rhodium(III) bromide (RhBr3) (C2/m), nanosheet, N = 2 layers; HSE06+D3; calculated electronic band gap 2.8 eV